Simulation summary

We ran MACE-MPA-0 (machine-learned potential) on rhombohedral magnesium lanthanum tin oxide MgLa<sub>2</sub>SnO<sub>6</sub> (space group R-3) and found that its minimum optical phonon frequency ω<sub>min</sub> at the Γ point (imaginary modes negative) is -43.36 cm⁻¹.
When orthorhombic TaRuPtNi intermetallic (space group Pmmm) is calculated with MACE-MPA-0 (machine-learned potential), the K<sub>0</sub> is 279 GPa.
We ran r2SCAN+D3(BJ) on As2 O1 S1 Se1 (space group P1) (-2.4% biaxial strain in the (010) plane) and found that its calculated smallest direct gap is 1.139 eV.
We ran hybrid DFT (HSE06) on LaSc3S4 (space group Pm-3m) (-0.75% biaxial strain in the (001) plane) and found that its density of states within about 0.2 eV of the Fermi energy is 0.459 states/eV per atom, its energy relative to the unstrained structure is 1.827 meV/atom and its ⟨σ<sub>∥</sub>⟩ (tension positive) is -2.010 GPa.
We ran vdW-DF2 on orthorhombic AlInSbBi (space group Pmm2) and found that its formation enthalpy is -0.14 eV per atom.
When tetragonal magnesium cobalt nickel carbide MgCoNi<sub>2</sub>C (space group P4/mmm) is calculated with PBEsol+DMFT, the largest screened d-shell local moment in the paramagnetic phase is 0.350 μ_B, the highest instantaneous on-site magnetic moment of the d electrons is 1.430 μ_B and the quasiparticle mass enhancement is 1.486.
We ran DFT (r2SCAN) on monoclinic yttrium lutetium boride Y<sub>3</sub>LuB<sub>4</sub> (space group Cm) and found that its cell volume per atom is 18.0 A^3/atom.
We ran EAM (force field) on NiCu3Ag2 (space group P-3m1) (+2% uniaxial strain along [0001], other dimensions held) and found that its minimum optical phonon frequency ω<sub>min</sub> at the Γ point (imaginary modes negative) is 39.22 cm⁻¹.
We ran WC on cubic calcium magnesium oxide Ca<sub>3</sub>MgO (space group Pm-3m) and found that its density of states within about 0.2 eV of the Fermi energy is 0.600 states/eV per atom.
When AgPbIrH6 (space group P3m1) is calculated with PET-OMat-S (machine-learned potential), the formation enthalpy is 0.07 eV per atom.
When hexagonal LaPt<sub>3</sub>Al<sub>2</sub> intermetallic (space group P6/mmm) is calculated with DFT (r2SCAN) (remark: doubtful), the density of states within about 0.4 eV of the Fermi energy is 0.399 states/eV per atom.
We ran PET-OMAD-S+D3(BJ) (machine-learned potential) on monoclinic sodium yttrium bismuth telluride Na<sub>2</sub>YBiTe<sub>4</sub> (space group P2/m) (+2% biaxial strain in the (100) plane) and found that its cell volume per atom is 30.0 A^3/atom.
When PtAu5 (space group Cmmm) (-1.2% biaxial strain in the (100) plane) is calculated with DFT (r2SCAN), the lattice constant a is 4.251 angstrom, the length of lattice vector b is 11.93 angstrom, the length of lattice vector c is 4.025 angstrom, the D<sub>calc</sub> is 19.20 g/cm^3, the average nearest-neighbour interatomic distance is 2.818 angstrom and the shortest Au–neighbor distance in the first coordination shell is 2.812 angstrom.
When tetragonal gallium nitride Ga<sub>2</sub>N (space group I4<sub>1</sub>/amd) is calculated with DFT (r2SCAN), the density of states within about 0.2 eV of the Fermi energy is 0.510 states/eV per atom.
We ran r2SCAN+SOC on tetragonal Zr<sub>2</sub>MoAu intermetallic (space group P4/mmm) and found that its density of states within about 0.2 eV of the Fermi energy is 0.755 states/eV per atom and its Fermi-surface average of v<sub>F</sub> is 3.865 10⁵ m/s.
When trigonal calcium dysprosium sulfide Ca<sub>2</sub>DyS<sub>3</sub> (space group P-3m1) is calculated with DFT (r2SCAN), the magnetic moment is 0.74 μB/atom.
When rhombohedral cadmium magnesium sulfide CdMg<sub>6</sub>S<sub>7</sub> (space group R3m) is calculated with DFT (r2SCAN), the minimum optical phonon frequency ω<sub>min</sub> at the Γ point (imaginary modes negative) is 32.17 cm⁻¹.
We ran LAK on cubic lead aluminum niobium oxide Pb<sub>2</sub>AlNbO<sub>6</sub> (space group Fm-3m) and found that its hole effective mass m<sub>h</sub>* harmonically averaged over directions is 0.495 m_0.
We ran DFT (r2SCAN) on cubic Al<sub>4</sub>As<sub>3</sub>Bi (space group P-43m) (remark: without LO-TO splitting) and found that its top zone-centre optical mode is 387 cm⁻¹.
When tetragonal zirconium nickel phosphide ZrNi<sub>2</sub>P<sub>2</sub> (space group I4/mmm) (+1% biaxial strain in the (100) plane) is calculated with DFT (r2SCAN), the density of states within about 0.2 eV of the Fermi energy is 0.371 states/eV per atom, the energy relative to the unstrained structure is 2.833 meV/atom and the ⟨σ<sub>∥</sub>⟩ (tension positive) is 3.275 GPa.
We ran evGW@r2SCAN on hexagonal Ca<sub>4</sub>N<sub>2</sub>ClI (space group P-6m2) (-3% uniaxial strain along [11-20]) and found that its calculated smallest direct gap is 4.158 eV.
We ran DFT-LDA on orthorhombic platinum arsenide Pt<sub>2</sub>As (space group Immm) (on the lattice of Ni2As) and found that its density of states within about 0.2 eV of the Fermi energy is 0.331 states/eV per atom and its Fermi-surface average of v<sub>F</sub> is 8.255 10⁵ m/s.
We ran HSEsol+SOC on tetragonal HfCu<sub>2</sub>Zn intermetallic (space group P4/mmm) (on the lattice of HfIr2Zn) and found that its density of states within about 0.2 eV of the Fermi energy is 0.638 states/eV per atom.
When monoclinic indium gallium aluminum phosphide InGaAlP<sub>3</sub> (space group Cc) is calculated with DFT-LDA, the hole effective mass m<sub>h</sub>* harmonically averaged over directions is 0.236 m_0.